First-principles data

Hf1 Si6 Ta2 (C222) by DFT-HSE06 -> near-Fermi-level density of states (DOS, window half-width ≈ 0.2 eV) 0.173 states/eV per atom